First-principles data

Calculations on WAlN2 (#156) ((0001) in-plane biaxial strain of +3%, no out-of-plane cell relaxation) with r2SCAN yield a density of states N(E) averaged over approximately EF ± 0.2 eV of 0.719 states/eV per atom and a mean magnitude of the group velocity on the Fermi surface of 2.240 10⁵ m/s.